Simulation summary

Compound & Space group & Theory & Average nearest-neighbor distance at the 5-coordinate Mg site [Å] \\
\hline
Mg$_2$LaTaO$_6$ & C2/m, monoclinic & HSE06 & 2.027 \\
Mg$_2$ScMoO$_6$ & C2/m, monoclinic & PBEsol & 2.115 \\